DFT results

Cs3RuCl6 [C2/m]
functional: r²SCAN+rVV10
Bader volume averaged over Cs sites: 39.0 Å^3
Bader volume averaged over Ru sites: 13.4 Å^3
Bader volume averaged over Cl sites: 32.5 Å^3

tetragonal InRh$_{2}$Sc$_{3}$ [P4/mmm]
functional: DFT-r2SCAN
Bader volume averaged over Sc sites: 11.2 Å^3
Bader volume averaged over Rh sites: 24.2 Å^3
Bader volume averaged over In sites: 29.8 Å^3

monoclinic GaCa$_{2}$N [P2$_{1}$/m]
functional: DFT-r2SCAN
volume-specific absorption cross-section σ$_{abs}$/V of a small sphere in H₂O (400–700 nm): 26 μm²/μm³
volume-specific absorption cross-section σ$_{abs}$/V of a small sphere in H₂O (700–1350 nm): 7.6 μm²/μm³

PtCu3Au [C2/c]
functional: DFT-r2SCAN
imaginary part of the interband dielectric function at 0.5 eV: 64
imaginary part of the interband dielectric function at 0.75 eV: 23
imaginary part of the interband dielectric function at 1 eV: 18
imaginary part of the interband dielectric function at 1.25 eV: 19
imaginary part of the interband dielectric function at 1.5 eV: 20
imaginary part of the interband dielectric function at 2 eV: 17